Computed values

Cs₂LiSbBr₆ (space group Fm3̄m) by r2SCAN meta-GGA → ε_elec from r2SCAN 3.83